Computed values

formula & symmetry & method & remark & mixing energy relative to Mg3Zr4 and Mg3Sc4 in the I4/mmm structure [meV/atom] \\
\hline
orthorhombic Sc5Zr3Mg6 & Amm2 & PET-MAD-S 1.6 (machine-learned potential) & doubtful: the cell and its end members may not have kept one structure & -2.747 \\